TaI5 adsorbed on the CH3-precovered Al-terminated Al3Ta(110) surface (7.2 CH3/nm²) (1.4 nm² surface supercell) was studied in r²SCAN+rVV10//rev-vdW-DF2 (remark: the same calculation in rev-vdW-DF2 missed its lab check on clean surfaces; an adsorbed state may be short-lived; the layer has a lower arrangement that the search missed; it binds differently on the clean surface), where its change in adsorbate binding energy from the clean surface (positive = weakened, negative = strengthened) equals 2.17 eV. A pair made of a substitutional Ga atom and a substitutional Ga atom (Ga_Si–Ga_Si) in elemental silicon-I (spin state with total moment 0 μB for defect charge 0 and 1 μB for defect charge -1) was studied in HSE06 (remark: such values missed their lab check), where its emission linewidth at 0 K for electron capture by the 0 charge state equals 0.18 eV and its emission linewidth at 0 K for hole capture by the -1 charge state equals 0.13 eV. An O atom (bonded to 1 In, 1 Ga and 2 Zn; 2.65 Å from the defect) at interstitial H (charge -1; as a hydroxyl; nearest metals Ga at 2.3 Å, Ga at 2.4 Å, In at 2.8 Å, In at 2.8 Å and Zn at 2.9 Å) in amorphous 1:1:2 indium-gallium-zinc oxide was studied in r2SCAN (remark: not checked against measurements; a learned potential made the glass; it may ionize in a larger cell; metals trap two of the electrons, and in HSE06 such forms are almost never as stable as charge +1; includes a lasting rearrangement of the glass; without the cell's charged background, about 0.2 eV higher per unit of positive charge; with the core hole its sign may differ), where its O 1s binding energy shift in the initial-state approximation, relative to the O mean in the pristine film equals 0.31 eV and its initial-state contribution to the O 1s binding energy shift, referenced to the same atom with no defect present equals -0.07 eV. Within HSE06 on r²SCAN+rVV10 geometries, cubic rocksalt (B1) ZnO with sodium and yttrium substituting 8.33% and 8.33% of the cations, respectively (fully relaxed, single Zn40Na4Y4O48 SQS) (remark: this method missed its lab check) is found to have a calculated E_g (counting any defect levels) of 3.10 eV. Within r2SCAN, a Ga atom (bonded to 5 O; 3.84 Å from the defect) at an O vacancy holding two H (charge 0; as two H on metals; the missing O was bonded to 2 In, 1 Ga and 1 Zn; nearest metals Zn at 1.7 Å, Ga at 2.0 Å, In at 2.8 Å, In at 2.8 Å and In at 3.2 Å) in amorphous 3:2:1 indium-gallium-zinc oxide (remark: not checked against measurements; a learned potential made the glass; includes a lasting rearrangement of the glass; with the core hole its sign may differ) is found to have a Ga 1s binding energy shift in the initial-state approximation, relative to the Ga mean in the pristine film of -0.09 eV and an initial-state contribution to the Ga 1s binding energy shift, referenced to the same atom with no defect present of -0.04 eV. A Zn atom (bonded to 5 O; to 6 O without the defect; 2.64 Å from the defect) at an O vacancy holding one H (charge +1; as H on metal; the missing O was bonded to 2 Ga and 1 Zn; nearest metals Ga at 1.6 Å, Zn at 2.6 Å, Ga at 2.7 Å, Ga at 2.9 Å and Ga at 3.1 Å) in amorphous 1:2:1 indium-gallium-zinc oxide was studied in r2SCAN (remark: such values missed their lab check; a learned potential made the glass), where its ⁶⁷Zn quadrupolar coupling constant C_Q equals -17.1 MHz and its EFG asymmetry parameter η equals 0.09. Within harmonic transition-state theory on optB88-vdW//rev-vdW-DF2, SiH4* + Cl* → SiH3* + HCl* on Ir(111) predosed to 7.8 Cl per nm² (1.03 nm² surface supercell) (remark: the same calculation in rev-vdW-DF2 missed its lab check on clean surfaces' barriers; a pose with a barely broken bond is lower; an adsorbed state may be short-lived; only a state on top of the layer, and a chemisorbed one may have been missed; it may split as it lands; the search may have missed a lower arrangement of the layer; only an estimate, as no saddle converged) is found to have a log10(k_f/s⁻¹) at 200 °C, per site at unit coverages of 13.0, a log10(k_f/s⁻¹) at 300 °C, per site at unit coverages of 13.1 and a log10(k_f/s⁻¹) at 400 °C, per site at unit coverages of 12.6. Within CCSD(T)//ωB97X-D3(BJ), the OsOCl3⁻ + Cl dissociation channel of electron attachment to an isolated OsOCl4 molecule (remark: not checked against measurements; some of this molecule's thresholds have a large triples correction) is found to have a thermochemical threshold E_th(0 K) of -0.97 eV. An O atom (neighbours Ga at 1.84 Å (which has 4 O), Ga at 1.88 Å (4 O), In at 2.26 Å (6 O); 3.8 Å from the defect) at an O vacancy holding one H (charge +1; as H on metal; the missing O was bonded to 3 Ga; nearest metals Ga at 1.5 Å, Ga at 1.9 Å, Ga at 3.4 Å, Ga at 3.6 Å and Ga at 3.6 Å) in amorphous indium gallium oxide with an atomic In:Ga ratio of 1:5 was studied in r2SCAN (remark: not checked against measurements; a learned potential made the glass; includes a lasting rearrangement of the glass; without the cell's charged background, about 0.2 eV higher per unit of positive charge; with the core hole its sign may differ), where its O 1s binding energy shift in the initial-state approximation, relative to the O mean in the pristine film equals 0.34 eV and its initial-state contribution to the O 1s binding energy shift, referenced to the same atom with no defect present equals 0.74 eV. A C atom (bonded to 3 C and Ru; C-C 1.41 to 1.49 Å, C-Ru 2.28 Å) of intact adsorbed (2,4-dimethylpentadienyl)(ethylcyclopentadienyl)ruthenium on bare, unpassivated (110) RuAl (θ = 1.00 nm⁻²) was studied in RPBE ΔSCF on r²SCAN+rVV10 geometries (remark: not checked against measurements; partly dissociated, with a bond stretched by over 18%), where its core-level C 1s binding-energy shift (relative to C bonded to 3 C and Ru in gaseous Ru(EtCp)(dmpd), 1.42, 1.43, 1.50 and 2.23 Å from its heavy neighbours, after adding the adsorbate-free surface's work function) equals -0.76 eV. Within r²SCAN+rVV10, the Mo(110)/wz-Al0.67Sc0.33N(0001)/Mo(110) heterostructure under short-circuit conditions (8 cation planes thick, ordered alloy with zigzag chains of the rarer cation, bcc Mo strained to fit the film, single domain, with Mg in place of all the outermost cations at its top interface, polarized away from the top interface, at the interface that the polarization points away from) (remark: not checked against measurements) is found to have an interfacial N–Mo contact density (N in the film, Mo in the electrode) of 25.3 per nm², a minimum N(film)–Mo(electrode) interatomic distance d_min of 1.88 angstrom, an average N(film)–Mo(electrode) bond length of 2.17 angstrom, an interfacial Mg–Mo contact density (Mg in the film, Mo in the electrode) of 28.9 per nm², a minimum Mg(film)–Mo(electrode) interatomic distance d_min of 2.66 angstrom and an average Mg(film)–Mo(electrode) bond length of 3.05 angstrom. Within RPBE, diffusion of the pair of substitutional Sn and a vacancy on Ni sites along the Σ5 (310)[001] symmetric tilt grain boundary in CsCl-type NiAl (remark: not checked against measurements) is found to have an energy of the defect at the boundary minus that of the same defect in bulk NiAl of -2.63 eV. An H atom (neighbours Zn at 1.73 Å (which has 4 O), In at 1.83 Å (4 O); nearest O at 2.24 and 2.63 Å) at an O vacancy with one H 2.6 Å away (charge 0; as H on metal; the missing O was bonded to 3 In and 1 Zn; the metals nearest to the vacant site are In at 1.8 Å, Zn at 1.9 Å, In at 2.2 Å, In at 2.7 Å and In at 3.4 Å) in amorphous indium zinc oxide with an atomic In:Zn ratio of 2:1 was studied in LAK on r²SCAN geometries (remark: a learned potential made the glass; the structure isn't a minimum in HSE06; it may ionize in a larger cell; this form is never the stable one in HSE06), where its s contribution to the local spin moment in the PAW sphere equals 0.011 electrons. An O atom (neighbours Ga at 1.87 Å (which has 4 O), Zn at 1.99 Å (4 O), Zn at 2.01 Å (3 O), Zn at 2.05 Å (5 O); 3.15 Å from the defect) at an O vacancy holding one H (charge +1; as H on metal; the missing O was bonded to 2 Ga and 1 Zn; nearest metals Ga at 1.7 Å, Zn at 2.0 Å, Ga at 2.9 Å, Zn at 3.1 Å and Ga at 3.4 Å) in amorphous gallium zinc oxide with an atomic Ga:Zn ratio of 1:5 was studied in LAK ΔSCF on r²SCAN geometries (remark: not checked against measurements; a learned potential made the glass; without the cell's charged background, about 0.2 eV higher per unit of positive charge), where its oxygen 1s core-level binding energy minus its mean value in the film without defects equals 0.38 eV. Within harmonic transition-state theory on optB88-vdW//rev-vdW-DF2, the decomposition of *HCOOH to *HCO and *OH on (CH3)3CN-modified Mo(321) ((CH3)3CN coverage 3.0 nm⁻²) (1.67 nm² surface supercell) (remark: the same calculation in rev-vdW-DF2 missed its lab check on clean surfaces' barriers; the layer has a lower arrangement that the search missed; counts from the reactant's rearranged layer; the top may be too high, as its layer is in a higher form than the reactant's; the search may have missed a lower arrangement of the layer) is found to have a log10 k_b (s⁻¹ per site, unit coverages) at 300 °C of -6.7. An F atom (in F5W; bonded to W; accepting an H bond from O; one of 4 alike) of the adsorbed product of the step O-H* + WF6 → O-WF5* + HF on Ge(100)(2×1) with 0.5 ML OH and 0.5 ML H paired on each dimer, with OH confined to one side of the row (θ = 0.78 nm⁻²) was studied in HSE06 ΔSCF on r²SCAN+rVV10 geometries (remark: not checked against measurements; the product may have lower forms; less sure, as electrons probably drifted into a level that the hole pulls down), where its E_B(F 1s) − E_B(F 1s, F bonded to W in WF6 gas) equals -3.11 eV. breakdown of Ti(HI)(NH)I3 already adsorbed on N/Ti-terminated TiN(100) into Ti(NH)I3* and HI* was studied in r²SCAN+rVV10//rev-vdW-DF2 (remark: the same calculation in rev-vdW-DF2 missed its lab check), where its activation barrier relative to the adsorbed reactant equals 0.08 eV. Within r²SCAN on HSE06 geometries, a pair made of a vacant Mg site and Sc incorporated on the Mg sublattice (Va_Mg–Sc_Mg) in magnesium monoxide (Fm-3m, #225) (charge +1, spin 1, about C2v symmetry, nucleus: O with 6 Mg at 2.07 to 2.13 Å, 2.95 Å from the atom with the most spin, mean of 2 alike) (remark: HSE06, which gave the structure, may spread the hole too far) is found to have a ¹⁷O NQCC of -0.79 MHz and a spin-up minus spin-down electron count in the atom's Voronoi cell of 0.037 electrons. Within HSE06, Ge dangling bond back-bonded to two Ge and one O near the Al2O3/Ge(001) interface (0.3 Å into the Ge from interface 2, the lower (001) face of Ge against Al2O3, total charge 0, reaction: Ge-H + H′2 → Ge-H′ + HH′) (remark: one path at one site in one model; more than one step, with one saddle converged; not checked against measurements) is found to have a TS energy vs. isolated neutral passivated site + H2(g) of 2.15 eV. The recoil ejection of AlCl from the surface of initially bare Al(100), then modified (added Cl: 3.1 per nm²) (kick along the outward normal to the group fragment of 1 Al and 1 Cl as a whole, which has 1 Al-Al and 2 Al-Cl bonds to the surface and whose Al lies 1.87 Å below the highest atom, 1.27 nm² cell at 0 K) was studied in r²SCAN+rVV10 on r²SCAN geometries (remark: the same calculation in r2SCAN missed its lab check on differences between elements' cohesive energies), where its frozen-atom removal energy (to take neutral fragment of 1 Al and 1 Cl far away with every atom frozen) equals 3.20 eV. A pair made of Y incorporated on the Ti sublattice and N incorporated on the O sublattice (Y_Ti–N_O) in anatase titanium(IV) oxide (I4_1/amd, #141) (energetically preferred configuration in each charge state) was studied in HSE06 (remark: an unsure charge correction; the pair may not be bound; the supercell may bias an open shell's anisotropy; its two charges lie on unlike sites or axes; not checked against measurements), where its defect level E(+1/-2) − E_v, hydrostatic strain with ΔV/V₀ = +1.5% equals 2.471 eV, its CTL (+1/-2) referenced to the valence band edge, +2% in-plane biaxial strain on (001) equals 2.392 eV and its Fermi level above E_V at which the stable charge state changes between +1 and -2, for the lowest-energy defect orientation at +1% strain under uniaxial stress along [100] equals 2.446 eV. Within PBEsol ΔSCF on r²SCAN+rVV10 geometries, a C atom (in CO; bonded to O, and to 3 Pt of the surface) of the adsorbed product of the step CCTBA → CO* + C11H10Co2O5* (CCTBA dissociates at its Co-C bond) on adsorbate-free Pt (111) facet (θ = 0.94 nm⁻²) (remark: not checked against measurements; the program warned about the relaxation's electronic state; the product may have lower forms) is found to have a core-level C 1s binding-energy shift (relative to C bonded to O and Co in gaseous CCTBA, a mean over 6 such atoms, after adding the adsorbate-free surface's work function) of -1.54 eV. Within transition-state theory on HSE06-D3(BJ)//r²SCAN+rVV10 with a ωB97M-V cluster correction, the reaction (O)2SiH(NMe2)* + H2O → (O)2SiH(OH)* + HNMe2 (co-reactant's ligand exchange; following O-H* + SiH(NMe2)3 → O-SiH(NMe2)2* + HNMe2 and then O-H* + O-SiH(NMe2)2* → (O)2SiH(NMe2)* + HNMe2; the grafted Si is bonded to two O of the surface) on amorphous SiO2 with 4.1 OH per nm² (1.45 nm² cell) (remark: r2SCAN+rVV10 missed its lab check on barriers; one patch of a glass that a learned potential made) is found to have a common logarithm of the rate coefficient in s⁻¹ for reaction from the adsorbed state at T = 300 °C of 5.6 and a common logarithm of the rate coefficient in s⁻¹ for reaction from the adsorbed state at T = 400 °C of 6.5. A surface O atom (bonded to Ga, and to Ga of the adsorbate; accepting an H bond from O; 0.6 Å below the adsorbate-free surface's top heavy atom) beside the adsorbed product of the step O-Ga(NMe2)2* + H2O → O-Ga(NMe2)(OH)* + HNMe2 (earlier: Ga(NMe2)3 monomer binds at O-H and loses NMe2 as HNMe2) on a-InGaZnO4 (6.9 OH/nm²) (θ = 0.86 nm⁻²) was studied in r²SCAN+rVV10 (remark: one small patch, and a learned potential made the glass; the surface is metastable, as it has a lower form; the product may have lower forms), where its bonded O–Ga distance equals 1.83 angstrom, its O–Ga bond length to the adsorbate equals 1.81 angstrom and its hydrogen-bond distance to the H of the donor O–H group equals 2.22 angstrom. the 8-formula-unit BaTiO3 perovskite supercell with 1 Mg substituted for Ti and 2 La for Ba (lowest-energy config. found, stress = 0, SG Cm, pseudocubic a ≤ b ≤ c) was studied in PBEsol on r²SCAN+rVV10 geometries (remark: not checked against measurements), where its average a-axis dynamical effective charge of oxygen equals -3.06 e, its average Born dynamical charge of O along b equals -2.94 e and its mean oxygen Born dynamical charge along c equals -2.94 e. A C atom (bonded to 3 H and C; one of 5 alike) of intact adsorbed Ta(OEt)5 on hydroxylated α-Al2O3(0001), with 15.3 bridging OH per nm² (coverage 0.73 per nm²) was studied in HSE06 ΔSCF on r²SCAN+rVV10 geometries (remark: its lab check passed, but had no case like this), where its BE(C 1s) relative to E_vac of the surface prior to adsorption (single-line experimental calibration) equals 289.47 eV. the gas-phase dissociation LaCl3(PMe3) → LaCl3 + PMe3 was studied in ωB97M-V//ωB97X-D3(BJ) (remark: not checked against measurements), where its bond cleavage energy at 0 K equals 1.22 eV. Within r²SCAN+rVV10, a regular Hf-O bond near the interface of HfO2 on Ge(001) (1.8 Å into the amorphous HfO2 from interface 1, the upper (001) face of Ge against HfO2, total charge 0, reaction: among the atoms of Hf-O + H2O, a step that breaks Ge-Ge, O-Hf, O-Hf, Hf-O and O-H and forms Ge-O, Hf-O, Hf-O and O-H) (remark: one path at one site in one model; a more direct path may be much lower; an end point may not be fully relaxed; r2SCAN's zero-point terms may not suit the hybrids; not checked against measurements) is found to have an energy of the transition state with respect to the neutral site plus free H2O of 0.63 eV. thermal atomic layer deposition of ruthenium on Ru(10-15) from Ru(Me-amd)2(CO)2, O2 and H2 dosed in that order (doses: 10 Pa for 2 s then 100 Pa for 10 s then 100 Pa for 10 s, with 5 s purges, Me-amd: N,N'-dimethylacetamidinate) was studied in a mean-field microkinetic model on RPBE//rev-vdW-DF2 (worse than guessing on published processes) (remark: this model missed its lab check; every site acts as a step edge in the model; the precursor already loosens a ligand as it lands; the model has no sink for the precursor's carbon, so any that stays limits growth; near this end, growth that counts as self-limited may still rise with the dose), where its lower limit of the ALD temperature window (scanned from 50 to 400 °C) equals 200 °C. A pair made of H in an interstitial position and Y incorporated on the Hf sublattice (H_i–Y_Hf) in monoclinic hafnium(IV) oxide (spin state with total moment 0 μB for defect charge 0 and 1 μB for defect charge -1) was studied in HSE06 (remark: one charge is never the lowest (negative U); from an extrapolated curve; such values missed their lab check), where its E(q = -1, R_eq of q = 0) − E(q = -1, R_eq of q = -1) equals 0.78 eV and its electron–phonon coupling strength (Huang–Rhys factor) in charge state -1, from the geometry of charge state 0 equals 20. Ge in an interstitial position (Ge_i) in tantalum heminitride (P-31m, #162) was studied in PBEsol on r²SCAN geometries (remark: not checked against measurements; a lower, disordered structure isn't counted; it pushes an atom of N off its site), where its Ge defect formation energy (reference: elemental bulk Ge) equals 5.20 eV. Within r²SCAN+rVV10, a shorted capacitor of tetragonal (P4mm) PbZr0.5Ti0.5O3 (001) between Cr(001) electrodes (16 cation planes thick, ending in (Zr,Ti)O2 below and PbO above, ordered alloy, bcc Cr strained to fit the film, abrupt single-domain model, polarized away from the top interface, planes counted from the interface that the polarization points away from) (remark: not checked against measurements) is found to have an avg. cation Bader charge, cation plane no. 1 of 1.21 e, an avg. cation Bader charge, cation plane no. 2 of 2.44 e, an avg. cation Bader charge, cation plane no. 3 of 1.39 e, an avg. cation Bader charge, cation plane no. 4 of 2.45 e, an avg. cation Bader charge, cation plane no. 5 of 1.40 e and an avg. cation Bader charge, cation plane no. 6 of 2.46 e.